Crystal, Space group, Case, Functional, Remark, Isotropic ¹⁷⁷Hf hyperfine coupling a [MHz], Axial ¹⁷⁷Hf hyperfine coupling b (A∥ = a + 2b) [MHz]
monoclinic hafnium oxide, "P2_1/c, No. 14", "nearest-neighbor Al_Hf–Li_i pair, charge +1, spin 1/2, about C1 symmetry, nucleus: Hf with 7 O at 2.05 to 2.23 Å, 2.2 Å from the atom with the most spin", DD-PBE0 on HSE06 geometries, the isotropic part lacks core polarization, -22.6, 0.87